First-principles data

* GaLiGeSeS3 (P1, #1): PBEsol Debye temperature from elastic constants 251.9 K
* Ga2AlB6 (R-3m, #166): WC mean density of states in a window of roughly ±0.4 eV centred on E_F 0.145 states/eV per atom
* Rb2Li2TeSe (Imma): WC electron effective mass m* 0.24 mₑ
* CoCu2I4 (I-42m, #121): PBEsol max. atomic spin moment m_s 2.104 Bohr magnetons, hole eff. mass (directional harmonic avg.) 1.243 mₑ
* Al3Co2Fe4Si3 (Imm2, #44): MACE-MPA-0 (machine-learned potential) shear modulus (VRH average) 134.4 GPa, Young's modulus (Voigt–Reuss–Hill average) 342.8 GPa, maximum zone-centre phonon frequency ω_max of the modelled cell 390.2 cm⁻¹, energy relative to the composition-weighted average of Co2AlSi and Fe2AlSi in their Fm-3m forms -23.51 meV atom⁻¹, Voigt-Reuss-Hill Poisson ratio ν_VRH 0.276, polycrystalline longitudinal elastic wave velocity v_l 8.172 km s⁻¹
* Li2TeI6 (R-3): r²SCAN+D3(BJ) ΔE_f -0.96 eV/atom
* Pb3BiZr4La4 (I4mm, #107): PBEsol mean density of states in a window of roughly ±0.4 eV centred on E_F 1.196 states/eV per atom, shear modulus (VRH average) 18.65 GPa, Young's modulus (Voigt–Reuss–Hill average) 51.07 GPa, maximum zone-centre phonon frequency ω_max of the modelled cell 186.2 cm⁻¹, energy relative to the composition-weighted average of LaZrBi and LaZrPb in their P4/nmm forms -1.647 meV atom⁻¹, Voigt-Reuss-Hill Poisson ratio ν_VRH 0.369
* Cd2Si2BiAs3 (C2): r²SCAN+rVV10 electron effective mass m* 0.04 mₑ
* inverse spinel Fe3O4: PBEsol+SOC magnetic moment 1.83 μ_B/atom; vs measured: saturation moment per atom = 0.586 μB (inverse spinel, low temperature)
* SnGe5S2Te4 (Cm, #8): PET-MAD-S 1.6 (machine-learned potential) volume per atom 26.8 Å³/atom
* NiRh2InC (P4/mmm, #123): r²SCAN mean density of states in a window of roughly ±0.2 eV centred on E_F 0.629 states/eV per atom
* VLaNaO4 (P4/nmm, #129), -0.75% uniaxial strain parallel to [001]: TM (remark: not the ground state) magnetic moment 0.14 μ_B/atom
* InGaAl2N4 (Cm): PBEsol shear modulus (VRH average) 91.43 GPa, Young's modulus (Voigt–Reuss–Hill average) 234.2 GPa, Voigt-Reuss-Hill Poisson ratio ν_VRH 0.281, Vickers hardness H_V from an empirical formula 13.81 GPa, polycrystalline longitudinal elastic wave velocity v_l 7.635 km s⁻¹
* ordered AlAs0.2Sb0.8 (R3m, #160), +2% uniaxial strain parallel to [1-100]: HSE06 volume per atom 28.3 Å³/atom
* ZnRuHf2 (Fm-3m, #225): SevenNet-l3i5 (machine-learned potential) polycrystalline longitudinal elastic wave velocity v_l 3.657 km s⁻¹, aggregate shear-wave velocity V_S 1.176 km s⁻¹, Debye temperature from elastic constants 153.0 K
* Zr2SiAsTe2 (P-4m2, #115), biaxial ε_∥ = +1.5%, (001) plane: r²SCAN+rVV10 volume per atom 23.6 Å³/atom